Calculated properties

Formula & Symmetry & Method & Density of states at the Fermi level [per eV per atom] \\
\hline
Yb2Ru3Ga10 & P4/mbm & DFT (r2SCAN) & 0.71 \\